First-principles data

Compound	Space group	System	Functional	Remark	⁶⁹Ga A-tensor eigenvalue of least magnitude [MHz]	Middle principal value of A(⁶⁹Ga) by magnitude [MHz]	⁶⁹Ga principal hyperfine coupling constant (largest in magnitude) [MHz]
wurtzite gallium nitride	P6_3mc	Mg–vacancy complex (Mg_Ga–Va_N), charge +1, spin 1/2, about Cs symmetry, nucleus: Ga with 4 N at 1.93 to 2.00 Å, 5.29 Å from the atom with the most spin, mean of 2 alike	HSE06	this charge is never the stable one; rough, as it's sensitive to the k-mesh; the isotropic part lacks core polarization	14.6	14.8	19.4